Crystal & Space group & System & Functional & Calculated band gap [eV] \\
\hline
TiRu3 & Pm-3m & in the TiCo3 lattice & HSE06 & 0.00 \\
Hf4N3O & Cmmm & - & HSE03+SOC & 0.00 \\